First-principles data

Compound & System & Functional & Remark & Result \\
\hline
amorphous InZnGeOx (In:Zn:Ge = 36:36:28) & - & r2SCAN+rVV10 & a learned potential made the glass & average BEC of Ge 3.41 e; average BEC of In 3.24 e; average BEC of O -1.98 e; average BEC of Zn 2.17 e \\
amorphous NbLaOx (Nb:La = 71:29) & - & r2SCAN+rVV10 & a learned potential made the glass; this method failed its lab check; its conductivities tend to be low & k_AF (T = 100 K) 0.398 W/(m·K); k_AF (T = 150 K) 0.532 W/(m·K); k_AF (T = 200 K) 0.626 W/(m·K); k_AF (T = 250 K) 0.695 W/(m·K); k_AF (T = 400 K) 0.809 W/(m·K); k_AF (T = 500 K) 0.845 W/(m·K) \\
amorphous Si-Al-O-N (cation ratio Si:Al = 70:30, N/(N+O) = 0.26) & - & r2SCAN+rVV10 & a learned potential made the glass & mass density ρ_m 2.73 g/cm³ \\
amorphous (Zr0.67Hf0.33)O2 & - & r2SCAN+rVV10 & a learned potential made the glass; this method failed its lab check; its conductivities tend to be low & k_AF (T = 600 K) 1.14 W/(m·K) \\
amorphous Hf-Al-O-N (cation ratio Hf:Al = 64:36, N/(N+O) = 0.12) & - & r2SCAN with HSE06's shift & a learned potential made the glass & calculated Tauc-plot optical bandgap 4.585 eV; RI at 633 nm 2.042 \\
amorphous Si95Zn5 oxide & - & r2SCAN+rVV10 & a learned potential made the glass & Cahill minimum lattice thermal conductivity at room temperature 0.99 W/(m·K); high-temperature k_min from the Cahill model 1.1 W/(m·K); P-wave velocity V_P 5.51 km/s; v_T 3.35 km/s \\
amorphous (In0.61Ga0.39)2O3 & - & r2SCAN+rVV10 & a learned potential made the glass & vibrational specific heat (harmonic, T = 500 K) 0.464 kJ/(kg K); vibrational specific heat (harmonic, T = 600 K) 0.478 kJ/(kg K) \\
amorphous AlO (atomic ratio Al:O = 40:60) & Ni(i) & HSE06 & this method failed its lab check; a learned potential made the glass; often metastable & σ of ε(+3/+2) − E_VBM over sites 0.29 eV \\
amorphous Al-Si-Sc-O-N (cation ratio Al:Si:Sc = 74:21:5, N/(N+O) = 0.14) & - & r2SCAN with HSE06's shift & a learned potential made the glass & calculated Tauc-plot optical bandgap 5.634 eV; RI at 633 nm 1.731 \\
amorphous Al64P25B11 oxide & - & r2SCAN+rVV10 & a learned potential made the glass & high-frequency relative permittivity (ε_∞) 2.51; static dielectric constant ε_0 6.20 \\
amorphous aluminum lanthanum oxide (La/(Al+La) = 0.46) & - & r2SCAN+rVV10 & a learned potential made the glass & vibrational specific heat (harmonic, T = 500 K) 0.536 kJ/(kg K); vibrational specific heat (harmonic, T = 600 K) 0.556 kJ/(kg K) \\
amorphous germanium zinc silicon oxide (Zn/(Ge+Zn+Si) = 0.13, Si/(Ge+Zn+Si) = 0.05) & - & r2SCAN+rVV10 & a learned potential made the glass & dens. 3.871 g/cm³; modulus of elasticity in tension 48.764 GPa; average coordination number of the cations 4.144; bond length averaged over all bonds 1.786 Å; formation energy per atom -1.751 eV/atom \\
amorphous ZnGeInOx (Zn:Ge:In = 62:30:8) & - & r2SCAN+rVV10 & a learned potential made the glass; this method failed its lab check; its conductivities tend to be low & k_AF (T = 100 K) 0.424 W/(m·K); k_AF (T = 150 K) 0.535 W/(m·K); k_AF (T = 200 K) 0.605 W/(m·K); k_AF (T = 250 K) 0.651 W/(m·K); k_AF (T = 400 K) 0.723 W/(m·K); k_AF (T = 500 K) 0.745 W/(m·K) \\
amorphous ZnSnO3 & Zr on Sn's site & HSE06 & this method failed its lab check; a learned potential made the glass & σ of ε(+1/0) − E_VBM over sites 0.12 eV \\
an amorphous solid of 38.3% CaO, 18.5% Al2O3, 36.8% SiO2, 6.5% MgO by moles & - & r2SCAN+rVV10 & a learned potential made the glass; this method failed its lab check; its conductivities tend to be low & κ_AF at room temperature 0.955 W/(m·K); thermal diffusivity κ/(ρc) at room temperature 0.448 mm²/s \\
amorphous hafnium barium aluminum oxide (Ba/(Hf+Ba+Al) = 0.12, Al/(Hf+Ba+Al) = 0.09) & - & r2SCAN+rVV10 & a learned potential made the glass & average BEC of Al 2.86 e; average BEC of Ba 2.85 e; average BEC of Hf 4.83 e; average BEC of O -2.40 e \\
amorphous In-Sn-O (cation ratio In:Sn = 51:49) & - & r2SCAN+rVV10 & a learned potential made the glass; this method failed its lab check; its conductivities tend to be low & k_AF (T = 100 K) 0.441 W/(m·K); k_AF (T = 150 K) 0.585 W/(m·K); k_AF (T = 200 K) 0.686 W/(m·K); k_AF (T = 250 K) 0.756 W/(m·K); k_AF (T = 400 K) 0.865 W/(m·K); k_AF (T = 500 K) 0.897 W/(m·K) \\
amorphous Si-B-Al-O-N (cation ratio Si:B:Al = 78:13:9, N/(N+O) = 0.71) & - & r2SCAN+rVV10 & a learned potential made the glass & vibrational specific heat (harmonic, T = 500 K) 0.990 kJ/(kg K); vibrational specific heat (harmonic, T = 600 K) 1.06 kJ/(kg K) \\
amorphous SiKMgOx (Si:K:Mg = 61:30:9) & - & r2SCAN+rVV10 & a learned potential made the glass; the cells have voids; this method failed its lab check; its conductivities tend to be low & k_AF (T = 600 K) 0.750 W/(m·K) \\
amorphous Si28Ge19Se40S13 & - & r2SCAN+rVV10 & a learned potential made the glass & vibrational specific heat (harmonic, T = 500 K) 0.415 kJ/(kg K); vibrational specific heat (harmonic, T = 600 K) 0.420 kJ/(kg K) \\
amorphous Si93Al7 oxynitride with 93% N & - & r2SCAN+rVV10 & a learned potential made the glass; this method failed its lab check; its conductivities tend to be low & κ_AF at room temperature 1.45 W/(m·K); thermal diffusivity κ/(ρc) at room temperature 0.697 mm²/s \\
amorphous Ge–Se (13 at.% Ge and 87 at.% Se) & - & r2SCAN+rVV10 & a learned potential made the glass; this method failed its lab check; its conductivities tend to be low & k_AF (T = 600 K) 0.128 W/(m·K) \\
amorphous SiBOx (Si:B = 58:42) & - & r2SCAN+rVV10 & a learned potential made the glass; the cells have voids & average BEC of B 2.23 e; average BEC of O -1.57 e; average BEC of Si 3.24 e \\
amorphous Al-Ba-B-O-N (cation ratio Al:Ba:B = 73:22:5, N/(N+O) = 0.47) & - & r²SCAN & a learned potential made the glass & static dielectric constant ε_0 10.346 \\